crystal	symmetry	functional	conduction-band effective mass [m₀]
triclinic C11H10Br2O2	P-1	r2SCAN+rVV10	6.60